Calculated properties

| Crystal | Space group | Case | Method | Result | measured |
|---|---|---|---|---|---|
| Na2Mg(CO3)2 | R-3 | - | hybrid DFT (HSE06) | calculated lowest direct bandgap 6.71 eV; ρ_calc 2.73 g/cc; E_hull (compound itself excluded from the hull) -10 meV atom⁻¹ | density = 2.733 g/cm³ (eitelite, calculated from X-ray cell) |
| SrLaNbO5 | Pna2_1 | no spin | DFT (r2SCAN) | formation enthalpy -3.34 eV per atom | - |
| La2AlSe5 | P1 | - | r2SCAN+rVV10 | ρ_calc 5.47 g/cc; E_hull (compound itself excluded from the hull) 23 meV atom⁻¹; E_coh 5.02 eV per atom | - |
| PaOs3B (100) | Pm-3m | - | DFT (r2SCAN) | surface formation energy 2.70 J/m2 | - |